Computed values

Task: estimate the PBEsol on HSE06 geometries result for Ru on Ge's site in rutile GeO2 (P42/mnm) (charge +1, spin 3/2, about D2h symmetry, nucleus: Ru with 6 O at 1.91 to 1.94 Å, part of the defect and with the most spin) (remark: transition-metal guests' couplings missed their lab check; not a gapped ground state in this method; the orbital term is left out, and may be large).
Answer: ¹⁰¹Ru Fermi-contact hyperfine parameter 38.6 MHz and dipolar hyperfine coupling T of ruthenium-101 (A∥ = a_iso + 2T) -1.52 MHz